Calculated properties

## rhombohedral Bi2 S3 (No. 166), freestanding sheet, 2-layer slab
HSE06@PBE results
CBM depth below vacuum: 5.12 eV

## orthorhombic ordered Sn0.5Si0.5O2 (No. 65), (010) facet, slab thickness = 13.0 Å
GGA-PBE results
CBM depth below vacuum: 5.86 eV

## rhombohedral ordered In0.5Ga0.5Se0.5Te0.5 (No. 160), freestanding sheet, 3-layer slab
PBE+D3(BJ) results
remark: doubtful
CBM depth below vacuum: 4.85 eV

## monoclinic ordered GeS0.5Se0.5 (No. 11), freestanding sheet, layer number N = 1
LDA results
CBM depth below vacuum: 3.70 eV

## trigonal As1 Br1 Zr1 (No. 156), freestanding sheet, 3-layer slab
HSE06@PBE results
remark: doubtful: differences from other cells or methods may come from unequal k-meshes, smearings or other settings
CBM depth below vacuum: 5.42 eV

## trigonal P2 Pd3 S8 (No. 164), freestanding sheet, 2-layer slab
r²SCAN results
CBM depth below vacuum: 4.73 eV

## rhombohedral Al1 O3 Y1 (No. 167), (11-20) facet, slab thickness = 5.3 Å
HSE06@PBE results
CBM depth below vacuum: 1.97 eV

## In2Ga2AlP5 (R3m), (11-20) surface, 4.0 Å film
GGA-PBE results
CBM depth below vacuum: 3.67 eV

## rhombohedral Cs1 F6 Sb1 (No. 148), (11-20) facet, slab thickness = 8.2 Å
HSE06@PBE results
CBM depth below vacuum: 3.84 eV

## 3C-SiC (F-43m), (110) surface, 9.3 Å film, hydrogen-capped
LDA results
CBM depth below vacuum: 3.28 eV

## wurtzite AlP, (11-20) facet, slab thickness = 9.7 Å
r²SCAN results
CBM depth below vacuum: 3.74 eV

## Hf2 S5 Se1 Zr1, freestanding sheet
GGA-PBEsol results
CBM depth below vacuum: 5.23 eV